Compound  Space group  experiment  Method  E_f [eV per atom]
tetragonal TiSrO3  #99  TiSrO3 (Pm-3m): formation enthalpy -1672.4 kJ/mol (298 K)  PBEsol  -3.28